Simulation summary

α-Al2O3, Pb substituting for Al (Pb_{Al}), charge 0, spin 1/2, about C3 symmetry, nucleus: Al with 6 O at 1.81 to 1.99 Å, 3.17 Å from the atom with the most spin, mean of 3 alike by hybrid DFT (HSE06) (remark: the isotropic part lacks core polarization) → isotropic component of the aluminum-27 hyperfine interaction -4.82 MHz, axial part b of the aluminum-27 hyperfine interaction (A∥ = A_iso + 2b) 0.38 MHz
wurtzite AlN [P63mc], Mn on Al's site, charge 0, spin 2, about C3v symmetry, nucleus: Al with 4 N at 1.86 to 1.90 Å, 3.13 Å from the atom with the most spin, mean of 6 alike by hybrid DFT (HSE06) (remark: the isotropic part lacks core polarization) → isotropic component of the aluminum-27 hyperfine interaction 4.40 MHz, axial part b of the aluminum-27 hyperfine interaction (A∥ = A_iso + 2b) 0.68 MHz